1. V(AsO3)(O2) in Cc: r2SCANh calculated E_gap 2.7 eV
2. monoclinic Cd₃PtO₆H₆F₂ in C2/m: hybrid DFT (HSE06) calculated E_gap 3.3 eV